{"formula": "monoclinic HfO2", "sg": "P21/c", "case": "interstitial Mo, charge -1, spin 1/2, about C1 symmetry, nucleus: O with 3 Hf at 2.12 to 2.17 Å and 1 Mo at 2.14 Å, 2.14 Å from the atom with the most spin", "xc": "HSE06 hybrid DFT", "principal component of A(¹⁷O) with the smallest absolute value [MHz]": 3.29, "¹⁷O A-tensor eigenvalue of intermediate magnitude [MHz]": 5.21, "¹⁷O A-tensor eigenvalue of largest magnitude [MHz]": -10.9, "core-polarisation term of the isotropic ¹⁷O HFCC [MHz]": 2.98}
{"formula": "isolated neutral Cu–Sr diatomic system", "case": "lowest-energy electronic solution found, classical scattering integral over the repulsive part of the pair potential, energy as ECM", "xc": "scalar-relativistic MP2", "remark": "not checked against measurements; less sure, as one determinant describes the pair poorly", "momentum-transfer cross section at 100 eV [Å²]": 3.86, "momentum-transfer cross section at 300 eV [Å²]": 2.41, "momentum-transfer cross section at 1000 eV [Å²]": 1.37, "momentum-transfer cross section at 3000 eV [Å²]": 0.718}
{"formula": "gas-phase bond cleavage in MoOFCl⁻ yielding MoFCl + O⁻", "xc": "ωB97M-V//ωB97X-D3(BJ)", "remark": "not checked against measurements", "ΔE_diss(0 K) [eV]": 7.09}
{"formula": "low-density non-crystalline InGaZnO₄ (mass density 5.24 g/cm³)", "case": "metal with a share of the trapped electrons at interstitial H (charge -1; with two electrons trapped on metals)", "xc": "HSE06 ΔSCF on r2SCAN geometries", "remark": "not checked against measurements; a learned potential made the glass; some sites may ionize in a larger cell; some sites aren't minima in HSE06; most sites include a lasting rearrangement of the glass; most sites are probably less stable than at charge +1", "1σ of the In 3d CLS (N = 35 sites with In as that atom) [eV]": 0.44}
{"formula": "β-Si₃N₄(10-10) terminated with 4.5 NH₂ and 4.5 NH groups per nm²", "case": "reaction NH2* + HCOOH → O2CH* + NH3 (surface group's replacement), surface cell area 1.32 nm²", "xc": "transition-state theory on RPBE//r2SCAN+rVV10", "remark": "not checked against measurements; a barrierless path may exist", "log₁₀ of the rate of crossing the barrier from the gas, per free site, in s⁻¹, at p = 1 Torr and T = 100 °C": -12.3, "log₁₀ of the rate of crossing the barrier from the gas, per free site, in s⁻¹, at p = 1 Torr and T = 200 °C": -9.6, "log₁₀ of the rate of crossing the barrier from the gas, per free site, in s⁻¹, at p = 1 Torr and T = 300 °C": -7.8, "log₁₀ of the rate of crossing the barrier from the gas, per free site, in s⁻¹, at p = 1 Torr and T = 400 °C": -6.5, "log k (base 10, s⁻¹) referenced to the adsorbed state, T = 100 °C": -4.5, "log k (base 10, s⁻¹) referenced to the adsorbed state, T = 200 °C": -1.0}
{"formula": "GaN(0001), with three Cl for every four top Ga atoms", "case": "etch step *GaCl + *N + HF(g) + H2O(g) → *GaCl-F + *N-H + H2O(g) (HF splitting its H-F bond over GaCl and N, with H2O as the proton's relay), 1.05 nm² cell, N site starting with 1.93, 1.94, 1.95 and 1.98 Å bonds to Ga", "xc": "ωB97M-V//r2SCAN+rVV10", "remark": "not checked against measurements; other bonds change too; the polar slab has an unscreened field; the product isn't quite the equation's", "energy change of reaction, separated reactants to products after desorption [eV]": 0.64, "reaction energy from the separated reactants to the adsorbed products, before desorption [eV]": -0.31, "energy change on desorption of the gaseous product [eV]": 0.95}
{"formula": "α-cristobalite SiO₂(101) surface with 4.9 Si-CH₃ groups per nm²", "case": "surface C atom (bonded to 3 H, and to N of the adsorbate; 2.3 Å above the adsorbate-free surface's top heavy atom) beside reacted Sn(NMe2)4 (split into C7H21N3Sn (with CH3 from the slab, with no bond to the surface) and C2H6N (on Si)), at a coverage of 0.61/nm²", "xc": "HSE06 ΔSCF on r2SCAN+rVV10 geometries", "remark": "its lab check passed, but had no case like this; other products may be lower", "carbon 1s ionisation energy referred to the adsorbate-free surface's vacuum level after calibration against a single measured line [eV]": 290.98}
{"formula": "Dy-doped polar orthorhombic HfO₂ (Pca2₁) with Dy on 6.25% of cation sites and charge-compensating vacancies on 1.56% of O sites", "case": "fully relaxed Hf₃₀Dy₂O₆₃ supercell, one special quasi-random structure", "xc": "DFT-LDA", "remark": "not checked against measurements", "unit-cell dimension a [Å]": 5.196, "cell length b [Å]": 4.993, "unit-cell edge c [Å]": 5.027}
{"formula": "non-crystalline ZrO₂", "case": "reaction Zr-O + HCl → Zr-Cl + H-O of one molecule with one Zr-O bond, mean from a sample of 3 typical bonds", "xc": "PBE0-D3(BJ) on r2SCAN+rVV10 geometries", "remark": "the same calculation in r2SCAN+rVV10 missed its lab check on reaction energies; a learned potential made the glass; the search is unsure in glasses with a metal; many such bonds gave no path; at some sites the attacked bond doesn't fully break; at some sites it includes a lasting rearrangement of the glass", "energy of the product minus that of the free molecule plus the empty glass [eV]": 0.86}
{"formula": "OH-terminated amorphous Al₂O₃ (7.2 OH nm⁻²)", "case": "reaction [C6H6N]* + Mo(PhEt)2 → [C6H6N]Mo(PhEt)* + PhEt (Mo(PhEt)2 = bis(ethylbenzene)molybdenum) at a full inhibitor layer of aniline (bound by aniline + OH* → C6H6N* + H2O; 4.5 per nm²), 1.11 nm² slab cell, gas phase at 10 Pa", "xc": "transition-state theory on rev-vdW-DF2//r2SCAN+rVV10", "remark": "not checked against measurements; from a constrained structure, not a true saddle; one patch of a glass that a learned potential made; the slab has a lower form; with estimated vibrations", "log10(k_rev/s⁻¹) at 250 °C": -7.3, "lg of the reactive collision probability at the surface at 250 °C": -42.2}
{"formula": "Al3Ta", "sg": "I4/mmm", "case": "0.2 at.% excess Al, D022 structure", "xc": "r2SCAN + transition-state theory with r2SCAN vibrations", "remark": "this method missed its lab check on diffusion in compounds; a lower path may exist", "Arrhenius activation energy of the c-axis mass-transport diffusion coefficient of Ta (not the tracer coefficient) at 300 °C [eV]": 5.69, "log10 of the mass-transport (non-tracer) diffusion coefficient of Ta along the c axis in cm²/s at 100 °C": -76.9, "log10 of the mass-transport (non-tracer) diffusion coefficient of Ta along the c axis in cm²/s at 300 °C": -50.1, "log10 of the mass-transport (non-tracer) diffusion coefficient of Ta along the c axis in cm²/s at 400 °C": -42.7, "pre-exponential factor of the net-transport (non-tracer) diffusion coefficient of Ta along the c axis [cm²/s]": 0.9, "activation volume for net-transport (non-tracer) diffusion of Ta along the c axis [atomic volumes]": 1.38}
{"formula": "wurtzite Al0.75Sc0.25N with Zr on 6.25% of the cation sites and compensating vacancies on 2.08% of the cation sites", "case": "(0001) film at -3% biaxial strain, one quasi-random Al32Sc12Zr3N48 cell", "xc": "DFT-LDA", "remark": "the same calculation in r2SCAN+rVV10 missed its lab check", "square of the thickness-mode electromechanical coupling factor kt [%]": 13.1}
{"formula": "tetragonal perovskite BaTiO₃", "case": "P replacing O (P_O), at the 1b Wyckoff position with 2 Ti nearest neighbours, average distance 2.05 Å", "xc": "r2SCAN meta-GGA", "remark": "the perfect host is probably unstable at 0 K", "Q_Bader(P), q = +5 [e]": 2.69, "Q_Bader(P), q = +3 [e]": 1.17, "Q_Bader(P), q = -1 [e]": -1.19}
{"formula": "Si(100)-(2×1) with every dimer capped by one NH₂ and one H, the NH₂ groups aligned on one side of the row", "case": "F atom (bonded to Si of the surface; one of 2 alike) of reacted F2 (split into 2 × F (on Si)), at a coverage of 0.85/nm²", "xc": "r2SCAN+rVV10", "remark": "other products may be lower", "F–Si bond length to the surface [Å]": 1.61, "z coordinate relative to the highest non-hydrogen atom of the slab without adsorbate [Å]": -0.1}
{"formula": "zincblende SiGe", "case": "vacancy on the Si sublattice (V_Si), alloy with ordered site occupancy, spin-only moment 2 μ_B at charge state 0, 3 μ_B at charge state -1, higher-energy metastable configuration at charge state 0", "xc": "HSE06 hybrid DFT", "remark": "the spin is unsure; such energies were too low in their lab check", "classical (Franck-Condon) emission energy for radiative electron capture at charge 0 [eV]": 0.61, "vertical absorption energy for exciting an electron from the defect at charge -1 to the conduction band [eV]": 0.82, "vertical emission energy for radiative hole capture at charge state -1 [eV]": 0.27, "vertical absorption energy for exciting a valence band electron to the defect at charge 0 [eV]": 0.49}
{"formula": "Lu-doped wurtzite GaN with Lu on 4.17% of cation sites", "case": "σ = 0, monodomain, single SQS configuration, Ga₄₆Lu₂N₄₈", "xc": "DFT-LDA", "remark": "not checked against measurements", "elastic tensor component C11 [GPa]": 348, "elastic tensor component C12 [GPa]": 138, "elastic tensor component C13 [GPa]": 107, "elastic tensor component C33 [GPa]": 378, "elastic tensor component C44 [GPa]": 91}
{"formula": "bcc Mo Σ13 (431)[-111] symmetric tilt grain boundary containing N", "case": "solute concentration at the boundary of 1 atom/1.01 nm²", "xc": "r2SCAN meta-GGA", "remark": "only its sign was checked against measurements", "free-surface minus interface segregation energy per solute atom (Rice-Wang, negative = embrittling), with the solute at its as-cleaved surface site [eV]": -0.54, "solute-induced change in work of separation, without solute migration to a more stable surface site [J/m2]": -0.09}
{"formula": "non-crystalline In-Zn oxide of metal composition In:Zn = 1:5", "case": "Zn atom (neighbours O at 1.95, 1.99 and 2.01 Å; H at 1.63 Å; nearest metal Zn at 2.81 Å; 1.63 Å from the defect) at an O vacancy holding one H (charge -1; as H on metal; the missing O was bonded to 4 Zn; nearest metals Zn at 1.8 Å, Zn at 1.9 Å, Zn at 2.2 Å, Zn at 2.8 Å and Zn at 3.4 Å)", "xc": "r2SCAN ΔSCF", "remark": "not checked against measurements; a learned potential made the glass; it may ionize in a larger cell; metals trap two of the electrons, and in HSE06 such forms are almost never as stable as charge +1; without the cell's charged background, about 0.2 eV higher per unit of positive charge", "XPS chemical shift ΔEb of the Zn 2p level relative to its mean in the defect-free film [eV]": -0.11}
{"formula": "NiI adsorbed on Ni-terminated δ-Ni₂Si(100) (axes b < a < c)", "xc": "RPBE//rev-vdW-DF2", "remark": "the same calculation in rev-vdW-DF2 missed its lab check", "formation energy relative to Ni(s), HI(g) and H₂(g) [eV]": -1.75}
{"formula": "clean Ge(001)-2×1 at an in-plane strain of +1.5%", "case": "reaction SiH4(g) → SiH3* + H* (dissociative adsorption) at the two atoms of one dimer (bare Ge and bare Ge), surface cell area 2.64 nm²", "xc": "r2SCAN+rVV10", "change in activation energy on including ZPE, with the adsorbed state as the initial state [eV]": -0.05, "change in the transition-state energy on including ZPE, versus separated reactants [eV]": -0.02, "ΔZPE_ads before reaction [eV]": 0.03, "ZPE contribution to the overall reaction energy, from the separated reactants to the product [eV]": 0.04}
{"formula": "bulk InAs (F-43m) in which 1.56% of the arsenic sites are occupied by sulfur (impurity density 2.8×10²⁰ cm⁻³)", "case": "neutral dopants in a periodic supercell, lattice constants fixed at the undoped r2SCAN+rVV10 values, without SOC", "xc": "r2SCAN meta-GGA", "remark": "not checked against measurements; the sampled k-points may miss some valleys", "EF − EC (undoped host with the same number of electrons in jellium) [eV]": 1.201}
{"formula": "an O vacancy near the interface of HfO2/SiO2 on Si(001)", "case": "2.7 Å into the amorphous SiO2 from interface 2, the first interface of SiO2 with HfO2, at a site bonded to 2 Si", "xc": "HSE06 hybrid DFT", "remark": "one site in one model; shallow levels aren't counted", "Fermi-level-independent charge state within the band gap of Si [e]": 0.00}
{"formula": "initially bare CoSi2(111), ending in a Si-Co-Si trilayer, after adsorbing 16.4 F per nm²", "case": "1.10 nm² cell", "xc": "r2SCAN+rVV10", "remark": "a rebuilt layer, which a real surface needn't reach; from a provisional projection; r2SCAN+rVV10's magnetism here may be an artefact", "pre-modification ⟨ICOHP(Si–Co)⟩ over unbroken backbonds of outward-displaced surface Si coordinated by 3 added F [eV]": -2.43, "avg. intact Si-Co back-bond ICOHP (after modification, lifted surface Si bonded to 3 added F) [eV]": -3.14}
{"formula": "clean W(110)", "case": "reaction [C4H10O3P]H* + Hf(NEtMe)4 → [C4H10O3P]Hf(NEtMe)3* + HNEtMe (Hf(NEtMe)4 = tetrakis(ethylmethylamido)hafnium) at a full inhibitor layer of butylphosphonic acid (bound by BuPO3H2 → PC4H10O3* + ½ H2; 5.4 per nm²), less one molecule per cell,, 1.48 nm² surface unit cell", "xc": "optB88-vdW//r2SCAN+rVV10", "remark": "not checked against measurements; a chelated product may be lower; a product has no bond to the surface, and might desorb; the reference layer relaxed to a lower form; the separated products may be too high", "ΔEr for non-interacting reactants going to non-interacting products [eV]": -0.26}
{"formula": "Cr-doped 2H-WSe₂ monolayer (free-standing) with Cr replacing W and a neighbouring adsorbed H atom", "xc": "rev-vdW-DF2", "ground-state charge for electron chemical potential at midgap [e]": 0.00}
{"formula": "O vacancy with 2 added H atoms near the amorphous Al₂O₃/bixbyite In₂O₃(001) interface", "case": "within non-crystalline Al₂O₃, 5.2 Å from interface no. 1", "xc": "r2SCAN meta-GGA", "remark": "one site in one model; a nearby site is lower; a lower state of another sort isn't counted; a lower structure may be missing; the passivant doesn't stay bonded at the defect; binding against interstitial H probably comes from the glass's unlike sites, not an attraction; includes a wider rearrangement of the stack; not checked against measurements", "binding energy (positive if bound) relative to 2 separate atoms of interstitial H 4.9 Å into the amorphous Al2O3 (Fermi level at mid-gap of bixbyite In2O3) [eV]": 1.16}
{"formula": "amorphous phase of In-Ga-Zn-O with 3:1:2 cation stoichiometry", "case": "Ga atom (bonded to 5 O; 3.80 Å from the defect) at an O vacancy (charge 0; the missing O was bonded to 1 In, 1 Ga and 2 Zn; nearest metals In at 1.4 Å, Zn at 1.8 Å, Zn at 2.6 Å, Ga at 3.0 Å and Ga at 3.6 Å)", "xc": "LAK on r2SCAN geometries", "remark": "such values missed their lab check; a learned potential made the glass", "⁷¹Ga quadrupolar coupling constant C_Q [MHz]": 13.4}
{"formula": "gas-phase dissociative electron attachment e⁻ + BMe2(NHtBu) → BMe(NHtBu) + CH3⁻", "xc": "PBE0-D3(BJ)//ωB97X-D3(BJ)", "remark": "not checked against measurements", "thermochemical threshold Eth(0 K) [eV]": 4.22}
{"formula": "three-pulse thermal ALD process for IrAl with IrF₆ first, Al(CH₃)₃ second and H₂ third on Al- and Ir-co-terminated IrAl(110)", "case": "doses: 10 Pa for 2 s then 100 Pa for 10 s then 100 Pa for 10 s, with 5 s purges", "xc": "a mean-field microkinetic model on RPBE//rev-vdW-DF2 (worse than guessing on published processes)", "remark": "this model missed its lab check; some by-products' volatility is assumed; saturation is unsure, as dense layers rebuild the surface; self-limited growth, off the film's composition, with solid C favoured", "net Al loading per cycle at T = 400 °C [atoms/nm²]": 0.28, "net Ir loading per cycle at T = 400 °C [atoms/nm²]": 3.5}
{"formula": "the reaction Ti(N(CH3)2)3(Cp)* → Ti(cyclo[CCHCHCHCH])(N(CH3)2)3* + H* on Si-terminated TiSi(210) (axes b < c < a)", "xc": "RPBE//rev-vdW-DF2", "remark": "the barrier may be too low, as DFT didn't follow the whole path", "saddle-point energy with respect to the gaseous reactant [eV]": 1.76}
{"formula": "Cu₂O", "sg": "No. 224", "case": "F replacing O (F_O)", "xc": "HSE06 hybrid DFT", "dNN(F–Cu) at q = +1 [Å]": 1.95, "off-center displacement of F (charge state +1) [Å]": 0.04, "dNN(F–Cu) at q = 0 [Å]": 2.07, "off-center displacement of F (charge state 0) [Å]": 1.54, "dNN(F–Cu) at q = -1 [Å]": 2.17, "off-center displacement of F (charge state -1) [Å]": 1.71}
{"formula": "aqueous conversion of [VO(H2O2)(O2)2]⁻ (pentagonal pyramidal, singlet, ligand bound by 4 O and 1 OH, protonated at O and coordinated O) to [VO(HO2)2(O2)]⁻ (pentagonal pyramidal, singlet, ligand bound by 4 O and 1 OH, protonated at O and coordinated O)", "case": "balanced by liquid water; ligand, in any protonation state: peroxide", "xc": "ωB97M-V/SMD//B3LYP-D4 with 12 explicit outer waters and a learned potential's vibrations", "remark": "not checked against measurements; unsure by about 10 kJ/mol", "change in standard Gibbs free energy at 25 °C [kJ mol⁻¹]": 6.0}